Computed values

r²SCAN gives Pca2_1 Hf0.5Zr0.5O2:Si with 6.25% Si on the cation sublattice and 3.12% uncompensated O vacancies on the O sublattice (stress-free, one Hf15Zr15Si2O62 SQS, monodomain, 1 = long axis, 3 = polarization direction with fluorite as the nonpolar reference) (remark: not checked against measurements; the polar phase is strongly distorted) a piezoelectric coefficient e31 of -1.90 C/m2, a piezoelectric coefficient e32 of -1.25 C/m2, a piezoelectric coefficient e15 of -0.28 C/m2 and a piezoelectric coefficient e24 of 0.64 C/m2.
r²SCAN+rVV10//rev-vdW-DF2 predicts that the reaction SiI2N(CH3)2* → N(CH3)2* + SiI2* on Si-terminated NbSi2(10-12) (remark: not checked against measurements; the surface itself rearranges) has a surface reaction energy ΔE, each adsorbate in its own cell of -0.40 eV.
rev-vdW-DF2 gives Ru(C2H5)(CO)(a) → Ru(C2H5)(a) + CO(a) on the ruthenium (10-11) surface a d(Ru–C) at the transition state for the bond being cleaved of 2.53 Å, an imaginary frequency of the transition state (magnitude, rigid slab) of 69 cm⁻¹, a Q_ads^TS (Bader, net) of -0.35 e and a ZPVE correction to the forward barrier height of 0.01 eV.
r²SCAN+rVV10 gives a wurtzite-phase Al0.67Sc0.33N(0001) layer between two tantalum (110) contacts held at the same potential (8 cation planes thick, ordered alloy with zigzag chains of the rarer cation, bcc Ta strained to fit the film, single domain, planes counted from the interface that the polarization points away from) (remark: not checked against measurements; the electrode is strained by up to 5.2%; an interface reacted) an avg. cation Bader charge, cation plane no. 1 of 1.85 e, an avg. cation Bader charge, cation plane no. 2 of 2.22 e, an avg. cation Bader charge, cation plane no. 3 of 2.23 e, an avg. cation Bader charge, cation plane no. 4 of 2.22 e, an avg. cation Bader charge, cation plane no. 5 of 2.22 e and an avg. cation Bader charge, cation plane no. 6 of 2.22 e.
dielectric-dependent range-separated hybrid r²SCAN predicts that Au adsorbed on free-standing monolayer 1T-HfSe2 has a favoured charge state q for E_F in the middle of the gap of 1 e, a highest stable charge state of 1 e and a lower end of the range of stable charges of -1 e.
r²SCAN gives zinc blende GaN with Sr on 16.7% of the cation sites and Zr on 16.7% of the cation sites (stress-free, one quasi-random Ga32Sr8Zr8N48 cell) (remark: the same calculation in HSE06 missed its lab check) a calculated electronic band gap (counting any defect levels) of 1.67 eV.
PBEsol predicts that antipolar orthorhombic (Pbca) HfO2 with Ta on 12.5% of the cation sites and N on 6.25% of the anion sites (stress-free, one quasi-random Hf28Ta4O60N4 cell) (remark: not checked against measurements) has a shortest axis of the pseudocubic unit cell of 4.974 Å, a length of the middle pseudocubic axis of 5.040 Å and a longest pseudocubic lattice constant of 5.204 Å.
HSE06 (partly with r²SCAN force constants) + T-matrix and Boltzmann transport predicts that F on N's site in BN (space group F-43m) (neutral, 1e20 defects/cm³) (remark: the same calculation in r2SCAN missed its lab check; from a small supercell, whose images affect the defect strongly; rough, as a distortion around the defect is nearly unstable) has an avg. phonon-defect scattering rate (ΔIFC only, f = 3 THz) of 1.9 ns⁻¹, an avg. phonon-defect scattering rate (ΔIFC only, f = 4 THz) of 13 ns⁻¹, an avg. phonon-defect scattering rate (ΔIFC only, f = 6 THz) of 270 ns⁻¹, an avg. phonon-defect scattering rate (ΔIFC only, f = 8 THz) of 85 ns⁻¹, an avg. phonon-defect scattering rate (ΔIFC only, f = 12 THz) of 75 ns⁻¹ and an avg. phonon-defect scattering rate (ΔIFC only, f = 16 THz) of 140 ns⁻¹.
PBE0-D3(BJ) gives gaseous BH2Ph a B-H bond distance, center to ligand of 1.197 Å, a B-C bond distance, center to ligand of 1.531 Å, an IAO net atomic charge on the central boron atom of 0.00 e and a q_Bader(B), central atom of 1.93 e.
RPBE on r²SCAN geometries predicts that Si_Ta substitutional defect in amorphous Ta4N5 (site average) (remark: not checked against measurements; a learned potential made the glass; some hops differ from the host atom's; sites were chosen for an easy hop of the host's atom) has an energy gained on bringing a Ta vacancy from far away to a neighbouring site of 0.21 eV and a difference in vacancy-mediated diffusion activation energy from Ta self-diffusion, taken as barrier difference less vacancy binding energy of -0.57 eV.
RPBE on r²SCAN geometries gives Mo_Ti substitutional defect in amorphous Ti35Al15N50 (site average) (remark: not checked against measurements; a learned potential made the glass; the electronic state varies in some hops; sites were chosen for an easy hop of the host's atom) an energy barrier for hopping into an adjacent Ti vacancy of 0.77 eV.
rev-vdW-DF2 gives CHC adlayer on the Cu(111) surface (in-plane cell area 0.9 nm²) a surface work function at 13.3 adsorbates/nm² of 3.70 eV and an average Bader charge per adsorbate at a coverage of 13.3 nm⁻² of -0.39 e.
rev-vdW-DF2 predicts that AlHI2_ad → AlHI_ad + I_ad on Al-terminated γ-TiAl (110) has a d(Al–I) at the transition state for the bond being cleaved of 3.46 Å, an imaginary frequency of the transition state (magnitude, rigid slab) of 31 cm⁻¹, a Q_ads^TS (Bader, net) of -1.42 e and a ZPVE correction to the forward barrier height of -0.01 eV.
r²SCAN gives H_i in β-silicon carbide (3C polytype, charge +1, Cs symmetry, local vibrational mode: the highest of 2, mainly a stretch of C-H) a deuterium isotopic shift Δν in the harmonic approximation (D substituted for the defect H) of -724.7 cm⁻¹, a H/D wavenumber ratio in the harmonic approximation on deuteration of the defect of 1.358 and a ¹²C→¹³C isotope shift of the harmonic frequency for one C atom 1.11 Å from the defect's H of -8.3 cm⁻¹.
rev-vdW-DF2 predicts that CH3OH(a) → CH2OH(a) + H(a) on the Rh(111) surface with a preadsorbed chlorine density of 7.0 atoms/nm² (in-plane cell area 1.01 nm²) (remark: this method missed its lab check on clean surfaces' barriers) has an activation barrier relative to the adsorbed reactant of 0.96 eV, an activation barrier for the back reaction starting from separately adsorbed products of 0.49 eV, a TS energy vs. gas-phase reactant of 0.49 eV and a transition-state energy relative to that on the clean surface, both referenced to the gas phase of 0.47 eV.
HSE06 (partly with r²SCAN force constants) + T-matrix and Boltzmann transport predicts that Tl_Si in diamond cubic silicon (q = -1, no scattering by free electrons or holes) (remark: the same calculation in r2SCAN missed its lab check on dopants that give free carriers) has a critical defect concentration for a 10% drop in κ_L at 300 K of 1.2e+18 cm⁻³ and a critical defect concentration for a 50% drop in κ_L at 300 K of 4.2e+19 cm⁻³.
CCSD(T)//ωB97X-D3(BJ) gives the gas-phase silylation MoO2F2 + SiH2Cl2 → MoO2(SiHCl2)F + HF (remark: not checked against measurements; a species has a lower, rearranged form) an enthalpy of reaction at 298 K of 107.3 kJ/mol.
HSE06 + transition-state theory with a kT/h prefactor gives oxygen vacancy near the a-Al2O3/a-InGaZnO4 interface (1.2 Å into the amorphous Al2O3 from interface 1, total charge +1, reaction: H in the O vacancy → the vacancy + H on a nearby anion) (remark: one path at one site in one model; the products have a lower arrangement; not checked against measurements) a zero-point-corrected log10 of the reverse reaction rate in s⁻¹ at 125 °C of 3.2 and a zero-point-corrected log10 of the reverse reaction rate in s⁻¹ at 400 °C of 7.4.
transition-state theory on rev-vdW-DF2//r²SCAN+rVV10 gives Mo(CO)6 adsorbed on a full inhibitor layer of pyrrole (bound by pyrrole → C4H4N* + ½ H2; 4.6 per nm²) on bare molybdenum(110) (1.54 nm² periodic slab, gas held at 10 Pa) (remark: not checked against measurements; with estimated vibrations) a log10(equilibrium coverage) of the molecularly adsorbed species at 250 °C, as a fraction of sites and with reactions neglected of -8.7.
binary-encounter-Bethe (BEB) theory on Hartree-Fock orbitals with an ωB97M-V threshold predicts that gaseous ZnEt(OiPr) (name: ethyl(isopropoxo)zinc) (remark: not checked against measurements) has a maximum total electron-impact ionization cross section of 17.5 Å² and a position of the maximum in the electron ionisation cross-section of 81 eV.
r²SCAN+rVV10 gives the reaction O-H* + HfCp2Me2 → O-Hf(C5H5)2Me* + CH4 (HfCp2Me2 = bis(cyclopentadienyl)dimethylhafnium) on amorphous WO3 with 4.1 OH/nm² (model of the native oxide on W) (A = 1.46 nm² per cell) (remark: one patch of a glass that a learned potential made) a d_TS(H–C) of the bond formed in the reaction of 1.54 Å, a d_TS(Hf–O) of the bond formed in the reaction of 3.42 Å, an O–H separation at the saddle point for the bond that breaks of 1.11 Å, a Hf–C separation at the saddle point for the bond that breaks of 2.32 Å, a lower bound on ν_imag of the transition state of 269 cm⁻¹ and a ZPE correction to the transition-state energy, relative to the separated reactants of -0.03 eV.
r²SCAN+SOC gives TlCu6S4 (space group I4/mmm) (r2SCAN structure) a ρ₀λ product along a (constant mean free path approximation) of 26.3 ×10⁻¹⁶ Ω m², a ρ₀λ product along c (constant mean free path approximation) of 144 ×10⁻¹⁶ Ω m² and a ρ_0λ from the directionally averaged conductivity in the constant-mean-free-path approximation of 36.2 ×10⁻¹⁶ Ω m².
HSE06 on r²SCAN+rVV10 geometries predicts that a slab model of the antipolar orthorhombic Pbca Hf0.5Zr0.5O2 (100) surface (free-standing, 3 cation layers) (indexed with a = 10.0 Å, b = 5.2 Å, c = 5.1 Å, alternating Hf/Zr layers, no adsorbates) (remark: not checked against measurements; it may have no barrier to the lower form; only metastable; the k-mesh can miss a band edge) has an EA (bulk band edge, higher-vacuum-level surface) of 3.10 eV and a bulk-referenced electron affinity (lower-vacuum-level side) of 2.87 eV.
LAK on r²SCAN geometries predicts that a Zn atom (neighbours O at 1.94, 1.95, 1.96 and 1.97 Å; nearest metal Ga at 2.95 Å; 5.21 Å from the defect) at an O vacancy holding one H (charge 0; as H on metal; the missing O was bonded to 1 Ga and 3 Zn; nearest metals Ga at 2.0 Å, Zn at 2.0 Å, Zn at 2.3 Å, Zn at 2.6 Å and Ga at 3.5 Å) in amorphous Ga-Zn oxide (Ga:Zn = 1:2) (remark: a learned potential made the glass; this form is never the stable one in HSE06) has a s-orbital spin population in the atom's PAW sphere of 0.004 electrons, a p-electron spin moment of the atom within its PAW sphere of 0.004 electrons and a d-projected spin population within the atomic PAW sphere of 0.002 electrons.